Simulation summary

MgGeO$_{3}$ (Pbca) was studied in r²SCAN, where its ⟨V$_{Bader}$⟩(Mg) equals 4.7 Å3, its ⟨V$_{Bader}$⟩(Ge) equals 7.8 Å3 and its ⟨V$_{Bader}$⟩(O) equals 14.6 Å3. Within r²SCAN, MgSc$_{5}$S$_{6}$ (C2/m) is found to have a ⟨V$_{Bader}$⟩(Mg) of 5.4 Å3, a ⟨V$_{Bader}$⟩(Sc) of 10.8 Å3 and a ⟨V$_{Bader}$⟩(S) of 25.4 Å3. ScTi$_{2}$Ir$_{9}$ (P4/mmm) was studied in r²SCAN, where its ⟨V$_{Bader}$⟩(Sc) equals 8.7 Å3, its ⟨V$_{Bader}$⟩(Ti) equals 8.3 Å3 and its ⟨V$_{Bader}$⟩(Ir) equals 16.6 Å3. Within r²SCAN, V$_{2}$RhPd$_{3}$ (Pmm2) is found to have a ⟨V$_{Bader}$⟩(V) of 10.0 Å3, a ⟨V$_{Bader}$⟩(Rh) of 16.2 Å3 and a ⟨V$_{Bader}$⟩(Pd) of 16.3 Å3.